First-principles data

* Pt5Au intermetallic (space group Cmmm, no. 65): r²SCAN+SOC (remark: doubtful: it includes the strain energy of another functional's geometry) E_form 0.0 eV/atom
* SrHSI (space group P63mc): TPSS calculated lowest direct band-gap energy E_dir 4.287 eV
* Ag2TlCsBr3Cl (space group P1, no. 1): PET-MAD-S 1.6 (machine-learned potential) K0 12 GPa
* Co2Pt8ZnCd (space group I4/mmm), at 5 GPa: MVS net magnetization 0.5 μB per atom
* NiAs-type aluminium arsenide (space group P63/mmc, no. 194): r2SCAN ab-plane ρ × λ 38.13 10⁻¹⁶ Ω m², c-axis resistivity scaling figure of merit (ρ0λ) 26.65 10⁻¹⁶ Ω m²
* AgPt2Cu intermetallic (space group Pmmm, no. 47): PBEsol calculated density 16.02 g/cm3, average nearest-neighbor distance ⟨dNN⟩ 2.679 Å, unit-cell edge length a 2.742 Å, unit-cell parameter b 3.826 Å, length of lattice vector c 5.552 Å, ⟨dNN⟩ (Ag site, 12-fold coordination) 2.765 Å
* BaScCuSe3 (space group Cmcm): r2SCAN directional harmonic mean hole mass ⟨1/mh*⟩⁻¹ 0.471 m_e
* Sn2STeSe2 (space group Cm, no. 8): PET-MAD-S 1.6+D3(BJ) (machine-learned potential) (remark: doubtful: it relaxed to a cell whose proportions differ from the given one's by over 8%; without LO-TO splitting) highest Γ-point phonon frequency 348 cm⁻¹
* NaPd2 (space group Fd-3m): optB88-vdW E_form -0.2 eV/atom
* ordered HgSe0.75Te0.25 (space group Cm, no. 8), using the Cd4Se3Te cell parameters: PBEsol calculated E_gap 0.0 eV
* cadmium mercury telluride (CdHg5Te6) (space group P31m, no. 157): HSE06 calculated E_gap 0.2 eV
* BaSrLa2Au8 (space group Immm): r2SCAN average volume per atom 26 Å3/atom
* Ga2AlP2As (space group Imm2): r2SCAN E_form -0.6 eV/atom
* mercury zinc sulfide (Hg5Zn2S7) (space group I-4m2, no. 119): r²SCANh calculated E_gap 0.9 eV
* In3Al2P2As3 (space group R3m): PBEsol CBM effective mass 0.05 m_e
* hafnium niobium nitride (HfNb2N) (space group P4/nmm, no. 129), biaxial ε∥ = +3%, (001) plane: r2SCAN frequency of the lowest Γ-point optical mode (negative values denote imaginary frequencies) 76.23 cm⁻¹